First-principles data

Calculations on calcium titanate in #161 with PBEsol yield a magnetic moment per atom of 0.00 μB per atom.
Calculations on 1T-TiSe2 in P-3m1 with r2SCAN+rVV10 yield a magnetic moment per atom of 0.00 μB per atom.
Calculations on LiRhGa2 in Fm-3m with r2SCAN yield a magnetic moment per atom of 0.00 μB per atom.
With r2SCAN+rVV10, we obtain for K4BaV2S8 in #72 a magnetic moment per atom of 0.00 μB per atom.
With r2SCAN, we obtain for Ta5SnH4 in #115 a magnetic moment per atom of 0.00 μB per atom.
With r2SCAN+rVV10, we obtain for Zn3F7 in #47 a magnetic moment per atom of 0.00 μB per atom.
With PBE0, we obtain for CsRb2(BH4)3 in #44 a magnetic moment per atom of 0.00 μB per atom.
With HSE06, we obtain for cubic double perovskite Ba2YBiO6 a magnetic moment per atom of 0.00 μB per atom.